| formula | method | remark | interstitial C migration energy along [-12-1-3] [eV] | migration barrier of the interstitial C (in the plane, perpendicular to [-12-1-3]) [eV] |
|---|---|---|---|---|
| C diffusion along the (21-31) twin boundary in hcp Ru | DFT-r2SCAN | this method missed its lab check | 0.42 | 1.31 |